Computed values

With r2SCAN meta-GGA, we obtain for Co₂Be₃ (P3̄m1, trigonal) (spin polarization neglected) a density of 4.92 g/cm³, an atomisation energy per atom of 3.95 eV/atom and a total density of states (TDOS) at EF of 0.72 per eV per atom.

With r2SCAN+rVV10, we obtain for Rb₄RuH₆ (Im3̄m, cubic) a density of 2.86 g/cm³, an E_hull (compound itself excluded from the hull) of 96 meV per atom, an atomisation energy per atom of 2.38 eV/atom and a total density of states (TDOS) at EF of 0.19 per eV per atom.

Calculations on MgIn₂Po₄ (Imma, orthorhombic) with r2SCAN+rVV10 yield a density of 7.29 g/cm³, an E_hull (compound itself excluded from the hull) of 87 meV per atom, an atomisation energy per atom of 2.74 eV/atom and a total density of states (TDOS) at EF of 0.11 per eV per atom.

With r2SCAN+U, we obtain for CeLuPaO6 (P-3m1) a density of 8.93 g/cm³ and an E_hull (compound itself excluded from the hull) of 138 meV per atom.